{"compound": "smithsonite (ZnCO₃)", "space_group": "R-3c, no. 167", "system": "at 20 GPa", "method": "DFT (PBEsol)", "hole effective mass (harmonic mean over directions) [mₑ]": 1.570}
{"compound": "PtSnS₄", "space_group": "P-3m1, no. 164", "method": "r²SCAN+rVV10", "hole effective mass (harmonic mean over directions) [mₑ]": 0.977}